First-principles data

With PBEsol on r2SCAN geometries, we obtain for the model's only W atom bonded to eight W, two Al and one O in the electrode in a stack of amorphous Al2O3 between W(110) electrodes (remark: atoms' shifts narrowly missed their lab check; one small model of the interface; the stack has a lower, rebuilt form) an initial-state contribution to the W 4f binding energy shift, referenced to the average over atoms inside the electrode of 0.21 eV.